Computed values

BaSn2Te3 (P-3m1), P3m1 order with 33% unlike pairs; vdW-DF3-opt1; electron effective mass 0.23 m₀
trigonal PtHf₃S₈ (P3̄m1, trigonal); rev-vdW-DF2; electron effective mass 0.56 m₀
C8H26Al2N4 (P-1); r2SCAN+rVV10; electron effective mass 1.11 m₀
Ac2SiI2 (P-3m1); TASK; electron effective mass 0.44 m₀
C8H4Cr2Se8P2 (Cmce); LDA+U; electron effective mass 1.05 m₀
tetragonal AgBaPS₄ (I4̄, tetragonal); BLYP (remark: doubtful); electron effective mass 3.54 m₀
monoclinic Zn₂Si₂P₃Sb (C2, monoclinic); DFT-PBEsol; electron effective mass 0.27 m₀
orthorhombic InB₃N₄ (Amm2, orthorhombic), +0.75% equibiaxial strain in (010); DFT-r2SCAN (remark: doubtful: two programs disagree under PBEsol); electron effective mass 0.39 m₀
monoclinic Ga₄N₃F₃ (Cm, monoclinic); DFT-r2SCAN; electron effective mass 0.20 m₀
monoclinic GaAuNa₂F₆ (C2/m, monoclinic), same cell size and shape as Ag₂AuGaF₆; DFT-PBEsol; electron effective mass 0.81 m₀
monoclinic LaCN₂Cl (P2₁/m, monoclinic), (001) biaxial strain, ε∥ = -3.6%, ε⊥ = 0; vdW-DF; electron effective mass 1.71 m₀
C3Cl3N3 (C2/c), at 2 GPa; DFT (LDA); electron effective mass 2.06 m₀
trigonal MgCaSrH₆ (P3m1, trigonal); WC; electron effective mass 0.44 m₀
Cs2InCl5 (P4/mmm), +1% uniaxial strain along [100]; DFT (LDA) (remark: doubtful: the pseudopotential, basis or grid may have caused an error); electron effective mass 1.03 m₀
monoclinic ZnMgO₂ (Cm, monoclinic), +1.6% equibiaxial strain in (001); DFT-PBEsol; electron effective mass 0.25 m₀
ScSb₃Se₄Te₂, 2D form, +3% in-plane uniaxial strain perpendicular to the shortest lattice vector; LAK (remark: doubtful); electron effective mass 0.22 m₀
rhombohedral C₃H₁₂AlN (R3m, rhombohedral), at p = 3 GPa; DFT (LDA); electron effective mass 1.79 m₀
tetragonal NaCsBr₂ (P4/nmm, tetragonal); DFT-PBEsol; electron effective mass 0.35 m₀
rhombohedral CS₁₄ (R3̄m, rhombohedral); optB88-vdW; electron effective mass 0.52 m₀
NaLiZnO2 (P3m1), -2.4% uniaxial strain along [0001]; DFT-HSE06; electron effective mass 0.32 m₀
monoclinic CH₇N₇O₄ (Pc, monoclinic), at p = 4 GPa; rVV10; electron effective mass 2.77 m₀
tetragonal CSe₂ (P4₂/mnm, tetragonal), at p = 4 GPa; r2SCAN+D3(BJ); electron effective mass 0.60 m₀
C7H5NO5 (P-1), -1.5% biaxial strain in the (001) plane; r2SCAN+D3(BJ)-ATM; electron effective mass 3.47 m₀
orthorhombic C₃H₃BrO₂ (Cmc2₁, orthorhombic), at p = 1 GPa; PBEsol+D4; electron effective mass 2.88 m₀